Computed values

Within r2SCAN+U, CaV3O6 [P42/nmc] is found to have a net spin moment of 0.50 Bohr magnetons per atom. graţianite (MnBi₂S₄) was studied in r2SCAN+rVV10, where its B_0 equals 42 GPa.